DFT results

formula & system & theory & remark & result \\
\hline
substrate-free ZrO$_2$ film with a thickness of 6 cation layers, cut parallel to the (001) plane of the polar Pca21 crystal & [001] polar axis, adsorbate-free, equilibrium in-plane lattice, areas and face polarity taken before relaxation & HSE06 on r²SCAN+rVV10 geometries & not checked against measurements; the film left that phase as it relaxed, and what it became depends on the search & surface excess energy per unit area relative to the parent crystal, averaged over both sides 0.761 J m-2; total energy relative to the bulk m-phase (P21/c) 273.9 meV per cation; ΔE$_{vac}$ (P+ surface minus P− surface) 0.01 eV \\
substrate-free HfO$_2$ film with a thickness of 8 cation layers, cut parallel to the (101) plane of the polar Pca21 crystal & polar c axis, 1×2 supercell, 1 F⁻ adsorbed on the positive surface and as many O replaced by F on the negative surface per 73 Å² cell & r²SCAN on r²SCAN+rVV10 geometries & not checked against measurements; includes the effect of the field from its faces' net charge & slab excess energy over the bulk crystal and isolated HF and H$_2$O at 0 K, divided by the combined area of both faces 1.549 J m-2; relative energy ΔE with the bulk m-phase (P21/c) and isolated HF and H$_2$O at 0 K as reference states 501.5 meV per cation; per-pair energy of placing charges on the bare film's surfaces by reaction with HF and elimination of H$_2$O (negative means energetically favourable) -4.993 eV \\
freestanding Hf$_{0.5}$Zr$_{0.5}$O$_2$ membrane with (001) faces and 6 cation layers, derived from the tetragonal P42/nmc polymorph & 1 H$_2$O adsorbed on each side of the slab per 26 Å² cell, Hf and Zr on alternating planes, indexed to a 3.6 × 3.6 × 5.2 Å bulk cell & one-shot HSE06 on r²SCAN+rVV10 orbitals and geometries & not checked against measurements; the film left that phase as it relaxed, and what it became depends on the search & slab energy in excess of the bulk crystal and free H$_2$O at 0 K, divided by the total area of both surfaces 0.170 J m-2; excess energy over the bulk monoclinic (P21/c) polymorph and free H$_2$O molecules at 0 K 171.0 meV per cation \\